rhombohedral CB4Cl6O [R3m], at p = 0.5 GPa by r2SCAN+D4 (remark: doubtful) -> directionally averaged hole effective mass (harmonic mean) 5.912 m_e
orthorhombic CBr4 [Fdd2] by GLLB-SC -> directionally averaged hole effective mass (harmonic mean) 2.886 m_e
cubic Ge3Cl8 [F-43c], at p = 6 GPa by rVV10 (remark: doubtful) -> directionally averaged hole effective mass (harmonic mean) 7.263 m_e
LiB3S5 [P1] by DFT (r2SCAN) -> directionally averaged hole effective mass (harmonic mean) 1.502 m_e
tetragonal Cs2TlCl5 (cesium thallium chloride) [I4mm], +0.75% uniaxial deformation along [110] by DFT (LDA) -> directionally averaged hole effective mass (harmonic mean) 1.579 m_e, strain energy E_s 0.088 meV atom⁻¹, uniaxial normal stress (compression negative) 0.116 GPa
tetragonal SrGeTe2 [P4/mmm] by r2SCAN+SOC -> directionally averaged hole effective mass (harmonic mean) 0.401 m_e
tetragonal ordered In0.8Ga0.2P [I-4] by DFT-PBEsol -> directionally averaged hole effective mass (harmonic mean) 0.137 m_e
tetragonal HgMgGe2P4 [I-4], +2.4% uniaxial deformation along [001] by PBEsol+D3 -> directionally averaged hole effective mass (harmonic mean) 0.206 m_e, strain energy E_s 2.063 meV atom⁻¹, uniaxial normal stress (compression negative) 1.339 GPa
LiAgScAlSe4 [Ama2] by AK13 (remark: doubtful) -> directionally averaged hole effective mass (harmonic mean) 1.606 m_e
trigonal Pb3Mg3Se5Te [P3m1] by DFT-PBEsol -> directionally averaged hole effective mass (harmonic mean) 0.836 m_e
orthorhombic ordered ZnS0.2Te0.8 [Imm2] by DFT-PBEsol -> directionally averaged hole effective mass (harmonic mean) 0.357 m_e, VRH shear modulus G 25.52 GPa, VRH Young's modulus 66.18 GPa, Poisson's ratio ν_H in the Hill approximation 0.297, longitudinal sound speed in the polycrystalline material 3.987 km/s
Ti3Si4C7 [R3m] by SOGGA -> directionally averaged hole effective mass (harmonic mean) 0.774 m_e
B-Ta2O5 by DFT (r2SCAN) -> directionally averaged hole effective mass (harmonic mean) 3.908 m_e
AgAlTe2 [I-42d], +1.5% biaxial strain in the (100) plane by DFT (r2SCAN) -> directionally averaged hole effective mass (harmonic mean) 0.329 m_e, strain energy E_s 2.237 meV atom⁻¹, average of the two in-plane principal stresses (tension taken as positive) 0.772 GPa
tetragonal Pb4ZnS5 (lead zinc sulfide) [I4] by WC (remark: doubtful) -> directionally averaged hole effective mass (harmonic mean) 0.467 m_e
tetragonal CaAl2Te4 (calcium aluminum telluride) [I422], biaxial ε_∥ = +3%, (110) plane by DFT (r2SCAN) -> directionally averaged hole effective mass (harmonic mean) 0.552 m_e, strain energy E_s 12.10 meV atom⁻¹, average of the two in-plane principal stresses (tension taken as positive) 1.938 GPa
rhombohedral MoPF6 [R-3] by MGGAC -> directionally averaged hole effective mass (harmonic mean) 2.876 m_e, maximum site-projected spin moment 2.612 μB
orthorhombic AgPbI3 (silver lead iodide) [Cmcm] by DFT (r2SCAN) -> directionally averaged hole effective mass (harmonic mean) 0.639 m_e
ScB4P5 [I-4] by DFT-PBEsol -> directionally averaged hole effective mass (harmonic mean) 0.548 m_e
orthorhombic In2O3 (indium oxide) [Cmc2_1] by HSEsol (remark: doubtful) -> directionally averaged hole effective mass (harmonic mean) 2.622 m_e
Ti2RuNiBi2 [I-42d] by DFT-PBEsol -> directionally averaged hole effective mass (harmonic mean) 0.714 m_e, VRH shear modulus G 49.95 GPa, VRH Young's modulus 133.1 GPa, elastic tensor component C11 209.2 GPa, elastic tensor component C12 94.20 GPa
monoclinic SbCl5 [P2_1/c], at p = 3 GPa by vdW-DF3-opt2 -> directionally averaged hole effective mass (harmonic mean) 2.040 m_e
SrCa2MoN4 [Pmn21], at 2 GPa by DFT-PBEsol (remark: doubtful) -> directionally averaged hole effective mass (harmonic mean) 1.872 m_e
rhombohedral AuCa2O2Cl [R-3m], biaxial ε_∥ = -2%, (0001) plane by DFT-PBEsol (remark: doubtful) -> directionally averaged hole effective mass (harmonic mean) 1.380 m_e